Calculated properties

Crystal & System & Functional & Remark & Correlation energy U including structural relaxation [eV] \\
\hline
interstitial O2 molecule in 1:1:4 amorphous In-Ga-Zn oxide (ratio In:Ga:Zn) & site beside a cavity, triplet O2 when q = 0, no metal–O bond at either end & DD-PBE0 & a learned potential made the glass; not checked against measurements, and a related check on crystals missed; one site in one model & 0.53 \\